| compound | space group | system | method | work function φ [eV] |
|---|---|---|---|---|
| Y4SeS2 | R-3m | (10-14) surface | r²SCAN | 2.78 |
| Rh3SnB | I4/mcm | (101) surface | r²SCAN | 5.02 |